{"formula": "chlorine interstitial (Cl_i) in a-In-Ga-Zn-O with In:Ga:Zn = 1:3:6", "case": "averaged over sites", "xc": "HSE06 (relaxed in HSE06)", "remark": "a learned potential made the glass; not checked against measurements; a lower hop is often missed; one hop doesn't show how mobile it is", "minimum hopping barrier Eb of Cl in charge state -1 [eV]": 1.36}
{"formula": "amorphous In-Ga oxide (In:Ga = 2:1)", "case": "In atom (bonded to 5 O and 1 H; to 6 O without the defect; 2.30 Å from the defect) at an O vacancy holding one H (charge +1; as H on metal; the missing O was bonded to 4 In; nearest metals In at 2.0 Å, In at 2.2 Å, In at 2.3 Å, In at 2.6 Å and In at 3.6 Å)", "xc": "r2SCAN meta-GGA", "remark": "such values missed their lab check, which had only other elements; a learned potential made the glass", "quadrupole coupling constant C_Q of ¹¹⁵In [MHz]": 157, "asymmetry parameter of the nuclear quadrupole interaction": 0.86}
{"formula": "bare GaN(10-10)", "case": "C atom (bonded to 3 H and C) of intact adsorbed EtSH, coverage 1.01 per nm²", "xc": "PBEsol ΔSCF on r2SCAN+rVV10 geometries", "remark": "its lab check passed, but had no case like this; at best metastable, as a reacted form is lower", "binding energy Eb of the carbon 1s level with respect to the vacuum level of the surface without adsorbates (calibrated to one measured line) [eV]": 290.47}
{"formula": "La₂O₃ (bulk)", "sg": "P-3m1", "case": "etch reaction 1/2 La2O3(s) + 3 HCl(g) + 2 NH3(g) → LaCl3(NH3)2(g) + 1.5 H2O(g)", "xc": "HSE06-D3(BJ)//r2SCAN+rVV10", "remark": "only r2SCAN+rVV10 has a lab check's verdict", "energy change of the overall reaction per etched atom [eV]": -1.70}
{"formula": "C", "sg": "Fd-3m", "case": "Si on C's site next to a vacancy of C, net spin 2 μB at charge 0 and 1 μB at charge -1", "xc": "HISS", "ΔQ in the one-dimensional configuration coordinate diagram (0/-1) [amu^½ Å]": 0.81, "largest atom displacement on changing charge state, 0/-1 [Å]": 0.13}
{"formula": "RhAl", "sg": "Pm-3m", "case": "randomly placed W atoms on Rh sites, 6.1 per 100 lattice sites, or 12% of the Rh sites", "xc": "DFT (PBEsol)", "volumetric mass density [g/cc]": 8.66, "volumetric strain with respect to the ideal crystal with an equal number of sites (error bar of at least 0.5 percentage points) [%]": 2.2}
{"formula": "atomic H adsorbed on Al-terminated θ-CuAl2(001) precovered with 2.2 hfac per nm²", "case": "1.83 nm² cell, hfac: hexafluoroacetylacetonate", "xc": "r2SCAN+rVV10//rev-vdW-DF2", "remark": "the same calculation in rev-vdW-DF2 missed its lab check on clean surfaces; the layer rearranges into a lower form than its reference; the search may have missed a lower arrangement of the layer; the clean surface's cell may differ in width", "adsorption energy relative to that on the clean surface (positive = destabilized) [eV]": -0.27}
{"formula": "amorphous Ta₂O₅ with 4.7 OH groups/nm²", "case": "Cl atom (in AlCl; bonded to Al) of the adsorbed product of the step O-H* + O-AlMeCl* → (O)2AlCl* + CH4 (earlier: AlMe2Cl monomer binds at O-H and loses Me as CH4), 0.79 nm⁻² coverage", "xc": "r2SCAN ΔSCF on r2SCAN+rVV10 geometries", "remark": "its lab check passed, but had no case like this; one small patch, and a learned potential made the glass; the surface is metastable, as it has a lower form; the product may have lower forms", "binding energy Eb of the chlorine 2p3/2 level with respect to the vacuum level of the surface without adsorbates (calibrated to one measured line) [eV]": 204.22}
{"formula": "ScAl", "sg": "Pm-3m", "case": "Mo on Sc's site", "xc": "r2SCAN meta-GGA", "q_Bader(Mo) [e]": -1.59, "atomic magnetic moment of molybdenum [Bohr magnetons]": 1.36, "trace of the relaxation volume tensor [Å³]": -7.2, "d_min(Mo-Al) [Å]": 2.75, "d_min(Mo-Sc) [Å]": 3.37}
{"formula": "the gas-phase protolysis GaH2F + H2 → GaH3 + HF", "xc": "PBE0-D3(BJ)//ωB97X-D3(BJ)", "enthalpy of reaction at 298 K [kJ/mol]": 84.6}
{"formula": "otherwise uncovered (110) surface of GaAs", "case": "reaction H* + H* → H2(g) (recombinative desorption) at two bonded surface atoms (Al-H and As-H), lateral cell area of 1.35 nm²", "xc": "ωB97M-V//r2SCAN+rVV10", "remark": "not checked against measurements", "energy of reaction to the separated products [eV]": 0.36, "pre-desorption reaction energy (to adsorbed products) [eV]": 0.22, "E_des of the gaseous product [eV]": 0.15}
{"formula": "reaction Ir(EtCp)(chd)* → Ir(cyclo[C(CHCH3)CHCHCHCH])(chd)* + H* on Ir(111) precovered with 3.7 NH per nm²", "case": "1.61 nm² cell, chd: 1,3-cyclohexadiene", "xc": "RPBE//rev-vdW-DF2", "remark": "the layer has a lower arrangement that the search missed; the search may have missed a lower arrangement of the layer; the reactant is unbound in this method, so this means little", "activation energy from the adsorbed reactant [eV]": 1.85}
{"formula": "(3OH + H₂O)/AlN(0001) with one adsorbate on each top-layer Al", "case": "C atom (in C2H3O2; bonded to 3 H and C) of reacted acetic acid (split into C2H3O2 (on Al) and H (on O)), 1.00 nm⁻² coverage", "xc": "r2SCAN+rVV10", "remark": "the slab has an unscreened polarization field; the surface is metastable, as it has a lower form; other products may be lower", "C–H bond length [Å]": 1.09, "bonded C–C distance [Å]": 1.49, "height z (z = 0 at the top heavy atom of the adsorbate-free surface) [Å]": 2.2}
{"formula": "hydroxylated wurtzite ZnO(0001), with 5.6 bridging OH per nm²", "case": "reacted ZnEt2 (split into C2H5Zn (on O) and C2H5 (on Zn)), coverage 0.92 per nm²", "xc": "r2SCAN on r2SCAN+rVV10 geometries", "remark": "the slab has an unscreened polarization field; other products may be lower", "vacuum level with the adsorbate relative to that of the adsorbate-free surface [eV]": 1.29}
{"formula": "an extra Ti atom in organosilicate glass (SiCOH) with one methyl group to each Si", "case": "charge +1, mean over cells", "xc": "r2SCAN meta-GGA", "remark": "the glass is a bond-switching model; a saddle is unconfirmed; an electronic state is unsure", "Ti Bader charge, transition-state configuration of migration [e]": 1.33, "total magnetisation at the diffusion saddle point [Bohr magnetons]": 1.7, "d_min(Ti–X), X = any atom, migration saddle point [Å]": 1.80, "elastic strain energy of the glass network at the migration transition state [eV]": 3.51}
{"formula": "[Ni(NH₃)(H₂O)₅]3+ cation in aqueous media", "case": "six-coordinate octahedral, total spin 1/2", "xc": "ωB97M-V/SMD//B3LYP-D4 with 12 explicit outer waters", "sum of IAO charges on the outer-shell water molecules [e]": 0.93}
{"formula": "Si₃H₈* splitting into SiH₃SiH₂* and SiH₃* on the (112) facet of tetragonal WSi₂, Si-terminated, with 9.6 CO per nm² preadsorbed", "case": "lateral cell area: 1.24 nm²", "xc": "rev-vdW-DF2", "remark": "this method missed its lab check on clean surfaces' barriers; the surface itself rearranges; the layer rearranges into a lower form than its reference; an adsorbed state may be short-lived; the layer has a lower arrangement that the search missed; counts from the reactant's rearranged layer; the search may have missed a lower arrangement of the layer; may include a further rebuilding of the surface; the layer is metastable; a lower path may have been missed; no saddle, and the path may rise further", "energy of the highest point on the proposed reaction path with respect to the isolated adsorbed products [eV]": 3.31}
{"formula": "α-cristobalite SiO₂(101) surface with 4.9 single silanol groups per nm²", "case": "band of the Si-O stretch of OH bonded to Si and Zn (one mode per cell) at the reacting site before the step Zn-O-H* + Hf(NMe2)4 → Zn-O-Hf(NMe2)3* + HNMe2 (earlier: ZnMe2 binds at O-H and loses Me as CH4, then H2O replaces the grafted group's Me with OH, releasing CH4), A_cell = 1.6 nm²", "xc": "rev-vdW-DF2", "remark": "such values missed their lab check in r2SCAN+rVV10", "harmonic frequency [1/cm]": 833}
{"formula": "diamond cubic Si", "sg": "Fd3̄m", "case": "Bi_{Si}–Se_{Si} complex, total magnetic moment 0 μB for q = +1 and 1 μB for q = 0", "xc": "DD-r2SCAN", "remark": "it has rearranged away from the named sites; such barriers missed their lab check, and real ones can be far lower", "Eb (Marcus), electron capture, q = +1 [eV]": 0.14}
{"formula": "(0001) surface of β-Si₃N₄ bearing 6.0 NH₂ and 6.0 NH per square nanometer", "case": "band of the bend of NH bonded to Hf and Si (one mode per cell) at the reacting site after the step N-H* + N-HfCl3* → (N)2HfCl2* + HCl (earlier: HfCl4 binds at N-H and loses Cl as HCl), A_cell = 1.5 nm²", "xc": "DFT (PBEsol)", "remark": "not checked against measurements; another conformer than in r2SCAN+rVV10; the product may have lower forms", "integrated IR absorption intensity per cell, polarised along the surface normal [km/mol]": 29}
{"formula": "non-crystalline Ga₂O₃", "case": "Ga atom (bonded to 5 O at 1.84 to 2.23 Å), melt-quench model no. 8, without defects", "xc": "LAK on r2SCAN geometries", "remark": "such values missed their lab check; a learned potential made the glass", "C_Q (e²qQ/h) of ⁷¹Ga [MHz]": 16.2}
{"formula": "amorphous Ga-Zn oxide (Ga:Zn = 1:2)", "case": "O atom (of those within 4 Å) whose 1s level changes most at an O vacancy holding one H (charge -1; with two electrons trapped on metals)", "xc": "HSE06 ΔSCF on r2SCAN geometries", "remark": "not checked against measurements; a learned potential made the glass; without the cell's charged background, about 0.2 eV higher per unit of positive charge; some sites may ionize in a larger cell; some sites include a lasting rearrangement of the glass; most sites are probably less stable than at charge +1", "mean O 1s core-level binding-energy shift over 23 sites (relative to the O mean in the defect-free film) [eV]": -0.37, "lowest of 23 site-resolved oxygen 1s binding-energy shifts, with the oxygen mean in the defect-free film taken as zero [eV]": -0.96, "shift in O 1s core-electron binding energy (ΔCEBE) from the O average of the film without defects, maximum of 23 sites [eV]": 0.19, "O 1s core-level binding energy shift relative to the O average in the defect-free film, averaged over the 7 sites bonded to 1 Ga and 2 Zn [eV]": -0.45, "O 1s core-level binding energy shift relative to the O average in the defect-free film, averaged over the 6 sites bonded to 1 Ga and 3 Zn [eV]": -0.23, "average O 1s chemical shift for oxygen bonded to 4 Zn (6 sites, relative to the mean oxygen binding energy in the defect-free film) [eV]": -0.42}
{"formula": "Al₂O₃", "sg": "R3̄c", "case": "cleavage along a (011̄2) plane doped with Si at Al sites, corundum-type structure, 2.05 Si per nm² or 1 per 2 primitive cells of the plane, neutral cell, cut between atomic planes 1.35 Å apart, with O outermost on both sides", "xc": "r2SCAN meta-GGA", "remark": "on a k-mesh that may miss the band edges", "calculated band-gap energy at an unrelaxed cleavage opening of 0.25 Å [eV]": 1.36, "calculated band-gap energy at an unrelaxed cleavage opening of 0.38 Å [eV]": 1.31, "calculated band-gap energy at an unrelaxed cleavage opening of 0.45 Å [eV]": 1.29, "calculated band-gap energy at an unrelaxed cleavage opening of 0.65 Å [eV]": 1.30, "calculated band-gap energy at an unrelaxed cleavage opening of 0.9 Å [eV]": 1.36, "calculated band-gap energy at an unrelaxed cleavage opening of 1.4 Å [eV]": 1.50}
{"formula": "individual Cr atom on an uncovered TaC(100) substrate", "xc": "transition-state theory on r2SCAN+rVV10", "remark": "this method missed its lab check on barriers", "adatom hop rate per path along the easy diffusion direction at 25 °C [s⁻¹]": 1.1e+07, "adatom hop rate per path along the easy diffusion direction at 100 °C [s⁻¹]": 1.2e+08, "adatom hop rate per path along the easy diffusion direction at 250 °C [s⁻¹]": 1.7e+09, "adatom hop rate per path along the easy diffusion direction at 400 °C [s⁻¹]": 7.3e+09}
{"formula": "rhombohedral perovskite LaAlO₃", "case": "Pdᵢ", "xc": "G0W0 from r2SCAN + r2SCAN relaxation energies", "remark": "a lower state may be missing; less sure for a partly filled d or f shell; r2SCAN misplaces the host's 4f levels; the host's gap may be too narrow; not converged with the cell's size; not checked against measurements", "(2+/+) CTL above the VBM [eV]": 2.77, "(+/0) CTL above the VBM [eV]": 3.70}
{"formula": "gas-phase ion-pair formation e⁻ + Pt(OH)(hfac) → Pt(hfac)⁺ + OH⁻ + e⁻", "case": "hfac: hexafluoroacetylacetonato", "xc": "r2SCAN-D4//ωB97X-D3(BJ)", "remark": "not checked against measurements", "minimum energy thermochemically required for the reaction at 0 K [eV]": 9.99}
{"formula": "orthorhombic antipolar Hf₀.₅Zr₀.₅O₂ (space group No. 61, Pbca) containing germanium on 3.12% and cerium on 3.12% of its cation sites", "case": "fully relaxed, single Hf₁₅Zr₁₅GeCeO₆₄ SQS", "xc": "r2SCAN meta-GGA", "remark": "not checked against measurements", "relative energy with respect to the ferroelectric Pca2_1 phase [meV per formula unit]": 6.2}
{"formula": "an SnS-type monolayer of PbSnSSe (Sn and Se above, Pb and S below)", "case": "uniform polarization reversal at fixed lattice, at the transition state", "xc": "r2SCAN+rVV10", "remark": "not checked against measurements", "r(Pb–Se) at the 5-coordinate Pb site [Å]": 2.75, "smallest Pb-S separation for Pb atoms having 5 neighbors [Å]": 2.93, "longest Pb–S bond distance at the 5-coordinate Pb site [Å]": 3.11, "r(Sn–S) at the 5-coordinate Sn site [Å]": 2.57, "smallest Sn-Se separation for Sn atoms having 5 neighbors [Å]": 2.92, "longest Sn–Se bond distance at the 5-coordinate Sn site [Å]": 3.10}
{"formula": "Ru2Al3", "sg": "I4/mmm", "case": "V migration by the vacancy mechanism, on Ru's site, paired with a vacancy of Ru, rich limits set by the pure elements or spontaneous vacancies, ignoring other compounds", "xc": "PBEsol on r2SCAN geometries", "remark": "the same calculation in r2SCAN missed its lab check; an upper bound; diffusion in real samples may be far faster", "Ea for diffusion, equilibrium cv, Ru-rich [eV]": 5.56, "Ea for diffusion, equilibrium cv, Al-rich [eV]": 3.89}
{"formula": "OH⁻-mediated Ge–O bond scission in the GeO₂ model cluster Ge(OH)₃-OGe(OH)₃ in water", "case": "associative pathway, 2 additional explicit waters, etchant concentration 1 mol/L", "xc": "B3LYP-D4/C-PCM", "remark": "this method missed its lab check", "Gibbs free energy increase at 25 °C between the two points that define the ωB97M-V barrier [kJ/mol]": 23.5}
{"formula": "transition state in the aqueous oxidation of the Ge-Ge bond of Ge(GeH3)2(OH)-GeH3 (a cluster model of germanium) by peracetic acid", "case": "3 further explicit waters, etchant at 1 mol/L, one-step oxidation; at this point: 2 Ge-O bonds form, Ge-Ge breaks, O-O breaks and H transfer", "xc": "B3LYP-D4/C-PCM", "Ge–Ge distance to the leaving group [Å]": 2.547, "magnitude of the imaginary frequency ν‡ [1/cm]": 482, "interatomic distance r(Ge-O) for the developing bond [Å]": 2.134, "attack angle relative to the bond to the leaving group [degrees]": 63}
{"formula": "chlorinated monoclinic HfO₂(1̄11) with 2.3 terminal Cl per nm² and 6.9 bridging Cl per nm²", "case": "recoil ejection of O from the surface, single trajectory, 14.02 eV given to the O 2.20 Å lower than the top atom of the slab (3 O-Hf bonds to the surface), directed 50° off the outward normal along a random unobstructed azimuth, 1.31 nm² lateral cell, 0 K", "xc": "r2SCAN molecular dynamics", "remark": "may be off, as the trajectory didn't conserve energy well", "height gained by the oxygen atom after 91.66 fs [Å]": 3.54, "height gained by the oxygen atom after 111.91 fs [Å]": 4.02, "height gained by the oxygen atom after 131.94 fs [Å]": 4.52, "height gained by the oxygen atom after 152.13 fs [Å]": 5.03}